First-principles data

crystal & symmetry & system & theory & remark & enthalpy of formation [eV/atom] \\
\hline
Ni$_{2}$GaSb & Pmn2$_{1}$ & - & SevenNet-0 (machine-learned potential) & doubtful: it relaxed to a cell whose proportions differ from the given one's by over 8% & -0.26 \\
YGa3Sc6N10 & Pm & - & PBEsol & - & -1.41 \\
Zr$_{4}$S$_{5}$O$_{3}$ & Pm & - & r²SCAN & - & -2.34 \\
Te$_{5}$Se & P1 & - & PBEsol & - & 0.00 \\
K2AgBi & Cmcm & - & PBE & - & -0.34 \\
In$_{2}$AlGaP$_{3}$As & Pmm2 & - & PBE & - & -0.34 \\
TaWMoS$_{6}$ & Cm & 2D slab, 1-layer slab & PBE+D3(BJ) & - & -0.93 \\
IrCo$_{2}$Pt$_{3}$ & P-3m1 & - & PBE & doubtful: it includes the strain energy of another functional's geometry & 0.03 \\